Simulation summary

Calculations on the (010) GeMgO₆Y₂ surface (space group P2₁/c) with DFT (r2SCAN) yield a semilocal ionisation energy of 7.05 eV and a semilocal electron affinity of 1.34 eV.

Calculations on the (010) Ba₂BeN₂O₂Si surface (space group Cmc2₁) with r²SCAN+rVV10 yield a semilocal ionisation energy of 1.39 eV and a semilocal electron affinity of -1.68 eV.

Calculations on the (112̄0) Ca₄O₉Ta₂ surface (space group P3̄c1) with DFT (r2SCAN) yield a semilocal ionisation energy of 7.51 eV and a semilocal electron affinity of 2.42 eV.

With DFT (r2SCAN), we obtain for the (101) surface of Li6Ba8Mg2NF23 (space group I4/mmm) (remark: about 1.0 eV more on a face of like energy) a semilocal ionisation energy of 2.69 eV and a semilocal electron affinity of -0.19 eV.

With r²SCAN+rVV10, we obtain for the (001) BaN₂Ti surface (space group P4/nmm) a semilocal ionisation energy of 1.88 eV and a semilocal electron affinity of 0.91 eV.

With r²SCAN+rVV10, we obtain for the (100) C₃Lu₂Sc₂ surface (space group I2₁3) (atoms: as cut) a semilocal ionisation energy of 3.84 eV and a semilocal electron affinity of 3.19 eV.

Calculations on the (101) F₂Na surface (space group Pnnm) with r²SCAN+rVV10 yield a semilocal ionisation energy of 8.55 eV and a semilocal electron affinity of 6.18 eV.

With r²SCAN+rVV10, we obtain for the (100) FH₂In₂NS₂ surface (space group C2/m) a semilocal ionisation energy of 6.50 eV and a semilocal electron affinity of 5.16 eV.

Calculations on the (101̄4) Ba₂STe surface (space group R3̄m) with r²SCAN+rVV10 yield a semilocal ionisation energy of 4.35 eV and a semilocal electron affinity of 2.48 eV.

With DFT (r2SCAN), we obtain for the (110) surface of La3AlO6 (space group Cmc21) a semilocal ionisation energy of 5.00 eV and a semilocal electron affinity of 0.28 eV.

Calculations on the (001) BaFKTe surface (space group P4/nmm) with r²SCAN+rVV10 yield a semilocal ionisation energy of 3.05 eV and a semilocal electron affinity of 0.64 eV.

Calculations on the (101̄0) 2H-CuO₂Y surface (against: GaAs) with r²SCAN+rVV10 yield a semilocal ionisation energy of 5.09 eV and a semilocal electron affinity of 2.15 eV.

With r²SCAN+rVV10, we obtain for the (100) GeO₆Si₂ surface (space group Pbcn) (against: GaAs) a semilocal ionisation energy of 9.29 eV, a semilocal electron affinity of 4.51 eV, a barrier for electrons from GaAs without a hybrid of -0.42 eV, a barrier for holes from GaAs without a hybrid of 4.17 eV and a limiting barrier from GaAs without a hybrid of -0.42 eV.

Calculations on the (0001) HgIO₆Sc surface (space group P3̄1c) with r²SCAN+rVV10 yield a semilocal ionisation energy of 7.59 eV and a semilocal electron affinity of 6.06 eV.

Calculations on the (0001) Mo₄S₃₀W₅ surface (space group P3) (against: water) with r²SCAN+rVV10 yield a semilocal ionisation energy of 5.84 eV and a semilocal electron affinity of 4.01 eV.

With r²SCAN+rVV10, we obtain for the (21̄1̄2) AsInO₆Si surface (space group P312) (remark: about 0.7 eV less on a face of like energy) a semilocal ionisation energy of 8.39 eV and a semilocal electron affinity of 4.92 eV.

Calculations on the (110) surface of GaAsO4 (space group Pnma) with r²SCAN+rVV10 (remark: about 1.0 eV more on a face of like energy) yield a semilocal ionisation energy of 8.15 eV and a semilocal electron affinity of 4.73 eV.

With r²SCAN+rVV10, we obtain for the (0001) surface of NaTa(BO3)2 (space group R-3) a semilocal ionisation energy of 5.89 eV and a semilocal electron affinity of 1.36 eV.

With r²SCAN+rVV10, we obtain for the (001) F₂MoO₄Sn surface (space group P1̄) a semilocal ionisation energy of 9.77 eV and a semilocal electron affinity of 6.21 eV.

Calculations on the (100) neodymium orthotantalate surface (space group P2₁/c) with DFT (r2SCAN) (remark: about 1.2 eV more on a face of like energy; 4f levels left out) yield a semilocal ionisation energy of 5.97 eV and a semilocal electron affinity of 1.84 eV.

Calculations on the (0001) B₂BiKO₆ surface (space group R3̄) with r²SCAN+rVV10 yield a semilocal ionisation energy of 4.71 eV and a semilocal electron affinity of 2.27 eV.

With DFT (r2SCAN), we obtain for the (101) H₆LuRb₃ surface (space group P2₁/c) (remark: about 1.0 eV more on a face of like energy) a semilocal ionisation energy of 4.16 eV and a semilocal electron affinity of 0.68 eV.

Calculations on the (100) F₄InO₂Sb surface (space group P2/c) with r²SCAN+rVV10 yield a semilocal ionisation energy of 8.90 eV and a semilocal electron affinity of 6.84 eV.

Calculations on the (21̄1̄2) AsO₆SiTl surface (space group P312) with r²SCAN+rVV10 (remark: about 0.5 eV less on a face of like energy) yield a semilocal ionisation energy of 8.40 eV and a semilocal electron affinity of 6.40 eV.